Computed values

r2SCAN+rVV10 gives Ag9 Al5 Cd1 [No. 146] a volume of 18.2 Å³ per atom. HSEsol predicts that Ni3Pd2CuSn2 [Pm] has a density of states within about 0.2 eV of the Fermi level of 0.370 states/eV per atom. RPA@PBEsol gives Co1 Cu1 Ir1 Ti1 [No. 216] (remark: doubtful: it includes the strain energy of another functional's geometry) a formation energy of -0.27 eV per atom. DFT (r2SCAN) gives IrIn2 [Fm-3m] (on the lattice of IrPb2) an elastic constant C44 of 30.47 GPa, a Poisson's ratio (Hill average) of 0.263, a longitudinal speed of sound in a polycrystal of 3.084 km/s, a transverse speed of sound in a polycrystal of 1.749 km/s and an elastic Debye temperature of 199.7 K.